β-Ga2O3 [C2/m], As on O's site, charge +2, spin 1/2, on the O site with 3 Ga at a mean 1.91 Å, about C1 symmetry, nucleus: Ga with 5 O at 1.91 to 2.07 Å and 1 As at 2.48 Å, 2.48 Å from the atom with the most spin by DFT-HSE06 (remark: this charge is never the stable one) -> quadrupole coupling eQVzz/h of ⁶⁹Ga -10.9 MHz, field-gradient asymmetry η 0.74, net spin on the atom (in its Voronoi cell) 0.065 electrons, net s spin on the atom (in its PAW sphere) 0.012 electrons, net p spin on the atom (in its PAW sphere) 0.020 electrons, net d spin on the atom (in its PAW sphere) 0.012 electrons
gallium(III) nitride (GaN), Pt_Ga, charge 0, spin 3/2, about C3v symmetry, nucleus: Ga with 4 N at 1.93 to 1.95 Å, 3.21 Å from the atom with the most spin, mean of 6 alike by PBEsol on HSE06 geometries -> quadrupole coupling eQVzz/h of ⁶⁹Ga -4.52 MHz, net spin on the atom (in its Voronoi cell) 0.014 electrons
IGZO (InGaZnO4) [P2/m, #10], Zn_Ga-Zn_Ga complex, Ga and Zn ordered in rows, charge +1, spin 3/2, about Cs symmetry, nucleus: Ga with 5 O at 1.84 to 2.15 Å, 3.97 Å from the atom with the most spin, mean of 2 alike by DFT-HSE06 (remark: the sign means little, as η is near 1) -> quadrupole coupling eQVzz/h of ⁶⁹Ga -18.9 MHz, field-gradient asymmetry η 0.93
cassiterite (stannic oxide), Ga_Sn, charge +1, spin 1, about C2v symmetry, nucleus: Ga with 6 O at 1.90 to 2.21 Å, part of the defect, 2.21 Å from the atom with the most spin by DD-PBE0 on HSE06 geometries -> quadrupole coupling eQVzz/h of ⁶⁹Ga 26.4 MHz, net spin on the atom (in its Voronoi cell) -0.012 electrons